According to LDA + Kubo-Greenwood on PBEsol geometries, Zr randomly substituted for Si in nickel monosilicide (NiSi) [No. 62] (6% of Si sites, equivalent to 3.1 per 100 total lattice sites, no thermal vibrations, isotropic average) (remark: many defects may have changed form on relaxing) has a residual resistivity ρ$_{0}$ of 76.9 μΩ·cm and a residual resistivity per unit defect concentration of 25 μΩ cm per % of sites.
According to LDA + Kubo-Greenwood on PBEsol geometries, randomly placed Mg atoms on W sites in W [Im-3m] (12.0 per 100 lattice sites, atoms at rest, averaged over directions) (remark: spin-orbit coupling, which is left out, would probably raise it) has a residual resistivity ρ$_{0}$ of 77.3 μΩ·cm and a residual resistivity per unit defect concentration of 6.4 μΩ cm per % of sites.
At the r2SCAN + Kubo-Greenwood on PBEsol geometries level, randomly placed Cl atoms on Rh sites in Rh [Fm-3m] (2.9 per 100 lattice sites, atoms at rest, averaged over directions) shows a residual resistivity ρ$_{0}$ of 11.7 μΩ·cm and a residual resistivity per unit defect concentration of 4.1 μΩ cm per % of sites.
At the r2SCAN + Kubo-Greenwood on PBEsol geometries level, Pd randomly substituted for Ir in iridium (Ir) [No. 225] (mean over directions with stationary atoms, 12.0 defects for every 100 sites of the host lattice) (remark: spin-orbit coupling, which is left out, would probably raise it) shows a residual resistivity ρ$_{0}$ of 15.6 μΩ·cm and a residual resistivity per unit defect concentration of 1.3 μΩ cm per % of sites.
According to r2SCAN + Kubo-Greenwood on PBEsol geometries, randomly placed Ti atoms on Mo sites in Mo [Im-3m] (12.0 per 100 lattice sites, atoms at rest, averaged over directions) (remark: the extrapolation to zero broadening is over 20% unsure) has a residual resistivity ρ$_{0}$ of 9.8 μΩ·cm and a residual resistivity per unit defect concentration of 0.82 μΩ cm per % of sites.
According to LDA + Kubo-Greenwood on PBEsol geometries, a random distribution of interstitial carbon in cobalt disilicide (CoSi$_{2}$) [No. 225] (12.1 per 100 lattice sites, begun on the site that a DFT search chose, begun with parallel moments, atoms at rest, averaged over directions, two spin channels in parallel) (remark: not checked against measurements; the interstitials may not be on their most stable site; another site could change it twofold or more; many defects may have changed form on relaxing; some light atoms bonded to each other; not fully relaxed) has a residual resistivity ρ$_{0}$ of 140 μΩ·cm and a residual resistivity per unit defect concentration of 12 μΩ cm per % of sites.
At the LDA + Kubo-Greenwood on PBEsol geometries level, Si randomly substituted for Al in nickel monoaluminide (NiAl) [No. 221] (24% of Al sites, equivalent to 11.8 per 100 total lattice sites, no thermal vibrations, isotropic average) shows a residual resistivity ρ$_{0}$ of 7.6 μΩ·cm and a residual resistivity per unit defect concentration of 0.64 μΩ cm per % of sites.
According to r2SCAN + Kubo-Greenwood on PBEsol geometries, Zn randomly substituted for Ru in ruthenium (Ru) [No. 194] (mean over directions with stationary atoms, 12.0 defects for every 100 sites of the host lattice) has a residual resistivity ρ$_{0}$ of 64.9 μΩ·cm and a residual resistivity per unit defect concentration of 5.4 μΩ cm per % of sites.
At the r2SCAN + Kubo-Greenwood on PBEsol geometries level, Nb randomly substituted for Sc in scandium trialuminide (Al$_{3}$Sc) [No. 221] (23% of Sc sites, equivalent to 5.8 per 100 total lattice sites, no thermal vibrations, isotropic average) shows a residual resistivity ρ$_{0}$ of 31.4 μΩ·cm and a residual resistivity per unit defect concentration of 5.4 μΩ cm per % of sites.
At the r2SCAN + Kubo-Greenwood on PBEsol geometries level, amorphous Ru50Ti50 (melt-quenched, atoms at rest) (remark: this method missed its lab check on glasses; a learned potential made the glass) shows a residual resistivity of 167 μΩ·cm.
According to PBEsol + Kubo-Greenwood, randomly placed Cu vacancies in Cu2Al3 [P-3m1] (6.0 per 100 lattice sites, or 15% of the Cu sites, atoms at rest, averaged over directions) has a residual resistivity ρ$_{0}$ of 17.1 μΩ·cm and a residual resistivity per unit defect concentration of 2.9 μΩ cm per % of sites.
At the r2SCAN + Kubo-Greenwood on PBEsol geometries level, a-Co$_{50}$Mo$_{50}$ (melt-quenched, ferromagnetic initial moments, static lattice, two-current model) (remark: the same calculation in PBEsol missed its lab check on glasses; spin mixing could raise it; this functional tends to overestimate metals' moments; a learned potential made the glass) shows a residual resistivity of 120 μΩ·cm.
According to LDA + Kubo-Greenwood on PBEsol geometries, randomly placed Ti atoms on Al sites in CuAl2 [I4/mcm] (2.9 per 100 lattice sites, or 4% of the Al sites, atoms at rest, averaged over directions) has a residual resistivity ρ$_{0}$ of 30.3 μΩ·cm and a residual resistivity per unit defect concentration of 11 μΩ cm per % of sites.
At the PBEsol + Kubo-Greenwood level, antisite disorder in Hf2Si [I4/mcm] (long-range order parameter 0.74, where 1 is ordered and 0 random, atoms at rest, averaged over directions) (remark: not checked against measurements) shows a residual resistivity ρ$_{0}$ of 181 μΩ·cm.
At the LDA + Kubo-Greenwood on PBEsol geometries level, a-Ni$_{30}$Al$_{45}$C$_{25}$ (melt-quench model, fixed atomic positions) (remark: the same calculation in r2SCAN missed its lab check on glasses; some light atoms bonded to each other; not fully relaxed; a learned potential made the glass) shows a residual resistivity of 235 μΩ·cm.
According to PBEsol + Kubo-Greenwood, randomly placed F atoms on Cu sites in Cu [Fm-3m] (5.8 per 100 lattice sites, atoms at rest, averaged over directions) (remark: many defects may have changed form on relaxing) has a residual resistivity ρ$_{0}$ of 27.9 μΩ·cm and a residual resistivity per unit defect concentration of 4.8 μΩ cm per % of sites.
At the LDA + Kubo-Greenwood on PBEsol geometries level, a-Ni$_{30}$Al$_{45}$N$_{25}$ (melt-quench model, fixed atomic positions) (remark: the same calculation in r2SCAN missed its lab check on glasses; the true value may be far higher, owing to localization; its elements have begun to separate, so it may depend on the cell's size; not fully relaxed; a learned potential made the glass) shows a residual resistivity of 337 μΩ·cm.
At the r2SCAN + Kubo-Greenwood on PBEsol geometries level, Rh randomly substituted for Al in aluminum (Al) [No. 225] (mean over directions with stationary atoms, 12.0 defects for every 100 sites of the host lattice) shows a residual resistivity ρ$_{0}$ of 48.0 μΩ·cm and a residual resistivity per unit defect concentration of 4.0 μΩ cm per % of sites.
At the PBEsol + Kubo-Greenwood level, randomly placed Ta atoms on Zr sites in ZrN [Fm-3m] (2.9 per 100 lattice sites, or 6% of the Zr sites, atoms at rest, averaged over directions) (remark: spin-orbit coupling, which is left out, could raise it) shows a residual resistivity ρ$_{0}$ of 2.5 μΩ·cm and a residual resistivity per unit defect concentration of 0.87 μΩ cm per % of sites.
According to LDA + Kubo-Greenwood on PBEsol geometries, atomic site-swapping disorder in trichromium silicide (Cr$_{3}$Si) [No. 223] (LRO parameter S = 0.75 (S = 1 ordered, S = 0 random), ferromagnetic starting moments, static lattice, direction-averaged, two-current model with spin channels in parallel) (remark: not checked against measurements; spin mixing could raise it) has a residual resistivity ρ$_{0}$ of 99.1 μΩ·cm.
According to LDA + Kubo-Greenwood on PBEsol geometries, Zr randomly substituted for Ta in tantalum (Ta) [No. 229] (mean over directions with stationary atoms, 12.0 defects for every 100 sites of the host lattice) (remark: spin-orbit coupling, which is left out, would probably raise it) has a residual resistivity ρ$_{0}$ of 9.9 μΩ·cm and a residual resistivity per unit defect concentration of 0.83 μΩ cm per % of sites.
At the LDA + Kubo-Greenwood on PBEsol geometries level, atomic site-swapping disorder in molybdenum disilicide (MoSi$_{2}$) [No. 139] (LRO parameter S = 0.50 (S = 1 ordered, S = 0 random), ferromagnetic starting moments, static lattice, direction-averaged, two-current model with spin channels in parallel) (remark: not checked against measurements; the true value may be far higher, owing to localization; the host has few or slow carriers, so it may be off severalfold; run without spin, though such a defect may be magnetic; the lattice partly rebuilt itself on relaxing; a cell changed shape, which a film might not allow; relaxed without spin) shows a residual resistivity ρ$_{0}$ of 281 μΩ·cm.
At the LDA + Kubo-Greenwood on PBEsol geometries level, a random distribution of interstitial nitrogen in cobalt (Co) [No. 194] (12.0 for every 100 sites of the host lattice, starting from ferromagnetic order, stationary atoms, mean over transport directions, conductivities of both spins summed) (remark: not checked against measurements; spin mixing could raise it; functionals differ widely on it) shows a residual resistivity ρ$_{0}$ of 69.0 μΩ·cm and a residual resistivity per unit defect concentration of 5.8 μΩ cm per % of sites.
At the LDA + Kubo-Greenwood on PBEsol geometries level, Cu randomly substituted for Si in nickel disilicide (NiSi$_{2}$) [No. 225] (9% of Si sites, equivalent to 5.8 per 100 total lattice sites, no thermal vibrations, isotropic average) (remark: over 15% unsure, as the sampled cells differ) shows a residual resistivity ρ$_{0}$ of 34.7 μΩ·cm and a residual resistivity per unit defect concentration of 6.0 μΩ cm per % of sites.